Simulation summary

| Crystal | Symmetry | Case | Functional | Remark | Result | expt. |
|---|---|---|---|---|---|---|
| IrO2 | - | (100)-oriented slab, ~11 Å thick, outermost O replaced by Se | DFT-PBEsol | - | workfunction 4.97 eV | - |
| tetragonal ordered Hf0.5Ti0.5N | P4/mmm | (110) facet, 4.3 Å thin film | DFT-r2SCAN | doubtful: it includes the strain energy of another functional's geometry | surface energy 1.49 J m⁻² | - |
| bcc Nb | - | (001) facet, 6.6 Å thin film | SevenNet-0 (machine-learned potential) | - | surface energy 2.62 J m⁻² | Nb (Im-3m): mean surface energy 2.1 J/m² (high temperature, printed temperature unit doubtful) |
| trigonal CHfW | P3m1 | (11-20) facet, 7.8 Å thin film | DFT-PBE | - | workfunction 3.49 eV | - |
| WTaS3Se | P3m1 | neutral Cu interstitial, 36-atom cell, from the pure elements | DFT (LDA) | doubtful: it includes the strain energy of another functional's geometry | formation energy 1.11 eV | - |
| Mo4TeSeS6 | - | sheet | SCAN | doubtful | EA 3.94 eV | - |
| trigonal GeMgN2 | P3m1 | (11-20) facet, 9.6 Å thin film | DFT-PBEsol | - | EA 4.08 eV | - |
| rhombohedral ordered Ge0.25Si0.75 | R3m | neutral Si vacancy (V_Si) (next to 1 Ge and 3 Si), 28 atoms/cell | DFT-PBEsol | - | average nearest-neighbor outward relaxation at the defect site -0.252 Å; maximum displacement of a host atom from its unrelaxed position 0.425 Å | - |
| orthorhombic CCrN2Nb2 | Imm2 | - | DFT-r2SCAN | - | net spin moment 0.39 μB per atom | - |
| LiLaSnP2 | Pmmm | neutral P vacancy, 30-atom cell | DFT-PBEsol | - | DOS within ~0.4 eV of EF 0.361 states/eV per atom | - |
| monoclinic In2Sn | C2/m | - | revPBE | - | DOS within ~0.2 eV of EF 0.501 states/eV per atom; mean Fermi speed 11.71 10⁵ m/s | - |
| rhombohedral Li2NbO6Ta | R3 | - | HSE06@PBE | - | theoretical band gap 5.44 eV | - |
| Ti2V2Si3Ge | Fmm2 | - | PET-OMat-S (machine-learned potential) | - | speed of sound (shear waves, polycrystal) 3.426 km/s; Debye temperature derived from elastic moduli 469.0 K | - |
| YSc2InN4 | P2/m | - | PET-MAD-S 1.6 (machine-learned potential) | - | mean atomic volume 12.5 Å³ per atom | - |
| tetragonal Fe2Si2Y | I4/mmm | (100) facet, 3.9 Å thin film | DFT-PBE | doubtful: it includes the strain energy of another functional's geometry | surface energy 2.18 J m⁻² | - |
| Y2BNBr2 | - | C substituting for N in a sheet, 1 in 4 | DFT-PBE | doubtful | workfunction 4.58 eV | - |